Simulation summary

| Crystal | Space group | Case | Method | Remark | Result |
|---|---|---|---|---|---|
| hexagonal CdS | - | Si interstitial, atoms exchanged with reservoirs of the pure elements | rev-vdW-DF2 with HSE06 band edges | a lower state may be missing; not checked against measurements | defect formation energy with E_F halfway between the VBM and CBM 1.96 eV; ground-state defect charge for E_F − E_V = E_g/2 2 e |
| beta-Si3N4 | P63/m | C on Si's site next to a vacancy of N, charge -2, C1 symmetry | PBEsol at r2SCAN's lattice | further local modes may be missing | mean C–N distance (defect C to 2 N neighbours) 1.450 Å |
| an isolated pair of neutral Ca and La atoms | - | lowest electronic state found, head-on collision, by centre-of-mass energy | scalar-relativistic Hartree-Fock | not checked against measurements | minimum interatomic separation R_min in a collision at 1000 eV 0.610 Å; minimum interatomic separation R_min in a collision at 3000 eV 0.4234 Å |
| aqueous equilibrium [Hf(OH)2(H2O)6]²⁺ + NO3⁻ + H⁺ ⇌ [Hf(NO3)(OH)(H2O)5]²⁺ + 2 H2O | - | ligand, in any protonation state: nitrate | PBE0-D3(BJ)/SMD//B3LYP-D4 with no outer waters and a literature proton hydration energy | not checked against measurements, and ωB97M-V/SMD's mean absolute error on binding constants is 8.1 log units | log10 equilibrium constant (25 °C) 3.8 |